With r2SCAN meta-GGA, we obtain for La2Mg6Si3 (P-62m) an interband ε2 (3 eV) of 19 and an interband ε2 (5 eV) of 5.0.

With r2SCAN meta-GGA, we obtain for SmNiGe3 (Cmmm) an interband ε2 (3 eV) of 15 and an interband ε2 (5 eV) of 11.

With r2SCAN+rVV10, we obtain for Ba2SnGeN (P21/m) an interband ε2 (3 eV) of 5.8 and an interband ε2 (5 eV) of 6.8.

With r2SCAN meta-GGA, we obtain for Pd5InAl2 (I4/mmm) an interband ε2 (3 eV) of 8.8 and an interband ε2 (5 eV) of 5.7.

With r2SCAN meta-GGA, we obtain for InTa3S6 (P63/mcm) an interband ε2 (0.5 eV) of 3.3, an interband ε2 (0.75 eV) of 6.0, an interband ε2 (1 eV) of 2.1, an interband ε2 (1.25 eV) of 0.83, an interband ε2 (1.5 eV) of 0.49 and an interband ε2 (2 eV) of 1.2.

Calculations on Co4Ni3 (Immm) with r2SCAN meta-GGA yield an interband ε2 (0.5 eV) of 66, an interband ε2 (0.75 eV) of 44, an interband ε2 (1 eV) of 37, an interband ε2 (1.25 eV) of 28, an interband ε2 (1.5 eV) of 24 and an interband ε2 (2 eV) of 21.

With r2SCAN meta-GGA, we obtain for LaRh3Sb (Imma) an interband ε2 (0.5 eV) of 65, an interband ε2 (0.75 eV) of 50, an interband ε2 (1 eV) of 48, an interband ε2 (1.25 eV) of 32, an interband ε2 (1.5 eV) of 30 and an interband ε2 (2 eV) of 22.

Calculations on Zr2CuAu (Pmma) with r2SCAN meta-GGA yield an interband ε2 (0.5 eV) of 14, an interband ε2 (0.75 eV) of 12, an interband ε2 (1 eV) of 22, an interband ε2 (1.25 eV) of 26, an interband ε2 (1.5 eV) of 24 and an interband ε2 (2 eV) of 24.

Calculations on La2Pt2Si (Immm) with r2SCAN meta-GGA yield an interband ε2 (0.5 eV) of 53, an interband ε2 (0.75 eV) of 33, an interband ε2 (1 eV) of 25, an interband ε2 (1.25 eV) of 28, an interband ε2 (1.5 eV) of 25 and an interband ε2 (2 eV) of 20.

Calculations on ScRhSi2 (Pnma) with r2SCAN meta-GGA yield an interband ε2 (0.5 eV) of 24, an interband ε2 (0.75 eV) of 17, an interband ε2 (1 eV) of 21, an interband ε2 (1.25 eV) of 16, an interband ε2 (1.5 eV) of 17 and an interband ε2 (2 eV) of 21.

Calculations on YHfN2 (R-3m) with r2SCAN meta-GGA yield an interband ε2 (0.5 eV) of 21, an interband ε2 (0.75 eV) of 8.1, an interband ε2 (1 eV) of 3.0, an interband ε2 (1.25 eV) of 1.6, an interband ε2 (1.5 eV) of 1.0 and an interband ε2 (2 eV) of 0.50.

Calculations on SbTe3 (P4/mmm) with r2SCAN+rVV10 yield an interband ε2 (3 eV) of 1.6 and an interband ε2 (5 eV) of 0.45.

Calculations on La3Ag4Au4 (Immm) with r2SCAN meta-GGA yield an interband ε2 (0.5 eV) of 84, an interband ε2 (0.75 eV) of 54, an interband ε2 (1 eV) of 37, an interband ε2 (1.25 eV) of 26, an interband ε2 (1.5 eV) of 16 and an interband ε2 (2 eV) of 9.9.

With r2SCAN meta-GGA, we obtain for VNi2Ir2 (C2/m) an interband ε2 (0.5 eV) of 130, an interband ε2 (0.75 eV) of 67, an interband ε2 (1 eV) of 51, an interband ε2 (1.25 eV) of 48, an interband ε2 (1.5 eV) of 51 and an interband ε2 (2 eV) of 43.

With r2SCAN meta-GGA, we obtain for HfZrIn2 (Cmmm) an interband ε2 (3 eV) of 16 and an interband ε2 (5 eV) of 12.

With r2SCAN meta-GGA, we obtain for Sc5MgNi4 (P4/mmm) an interband ε2 (0.5 eV) of 51, an interband ε2 (0.75 eV) of 24, an interband ε2 (1 eV) of 15, an interband ε2 (1.25 eV) of 10, an interband ε2 (1.5 eV) of 8.6 and an interband ε2 (2 eV) of 9.4.

Calculations on Ag3Au4Zn2 (C2/m) with r2SCAN meta-GGA yield an interband ε2 (3 eV) of 5.2 and an interband ε2 (5 eV) of 4.2.

Calculations on MgTi2Pd9 (P4/mmm) with r2SCAN meta-GGA yield an interband ε2 (3 eV) of 23 and an interband ε2 (5 eV) of 5.9.

Calculations on Hf4GeP (P4/mcc) with r2SCAN meta-GGA yield an interband ε2 (0.5 eV) of 48, an interband ε2 (0.75 eV) of 28, an interband ε2 (1 eV) of 24, an interband ε2 (1.25 eV) of 23, an interband ε2 (1.5 eV) of 22 and an interband ε2 (2 eV) of 21.

With r2SCAN meta-GGA, we obtain for LiLa2Rh4P3 (P-4m2) an interband ε2 (0.5 eV) of 29, an interband ε2 (0.75 eV) of 31, an interband ε2 (1 eV) of 31, an interband ε2 (1.25 eV) of 30, an interband ε2 (1.5 eV) of 24 and an interband ε2 (2 eV) of 14.

With r2SCAN meta-GGA, we obtain for Ti10Ge3As3 (P-62m) an interband ε2 (0.5 eV) of 63, an interband ε2 (0.75 eV) of 38, an interband ε2 (1 eV) of 33, an interband ε2 (1.25 eV) of 31, an interband ε2 (1.5 eV) of 29 and an interband ε2 (2 eV) of 16.

Calculations on ScZrAu2 (P4/mmm) with r2SCAN meta-GGA yield an interband ε2 (0.5 eV) of 73, an interband ε2 (0.75 eV) of 53, an interband ε2 (1 eV) of 32, an interband ε2 (1.25 eV) of 18, an interband ε2 (1.5 eV) of 13 and an interband ε2 (2 eV) of 8.9.

With r2SCAN meta-GGA, we obtain for Mg5InGa2 (Imm2) an interband ε2 (3 eV) of 8.2 and an interband ε2 (5 eV) of 1.3.

With r2SCAN meta-GGA, we obtain for Zr3Pd4Cu2 (C2/m) an interband ε2 (0.5 eV) of 34, an interband ε2 (0.75 eV) of 28, an interband ε2 (1 eV) of 25, an interband ε2 (1.25 eV) of 22, an interband ε2 (1.5 eV) of 16 and an interband ε2 (2 eV) of 19.